Simulation summary

We ran r2SCAN molecular dynamics on the recoil ejection of H from the surface of H-terminated Si(110) with an additional 3.2 H per nm² (kick along the outward normal to the H atom, which has 1 H-Si bond to the surface and is outermost, 1.25 nm² cell at 0 K, one trajectory after a recoil of 4.327 eV) and found that its atomic-sphere-projected spin magnetic moment of the hydrogen at 1.93 fs into the trajectory is 0.00 μ_B, its atomic-sphere-projected spin magnetic moment of the hydrogen at 4.21 fs into the trajectory is 0.00 μ_B, its atomic-sphere-projected spin magnetic moment of the hydrogen at 7.22 fs into the trajectory is 0.27 μ_B, its atomic-sphere-projected spin magnetic moment of the hydrogen at 11.19 fs into the trajectory is 0.33 μ_B and its atomic-sphere-projected spin magnetic moment of the hydrogen at 17.86 fs into the trajectory is 0.37 μ_B.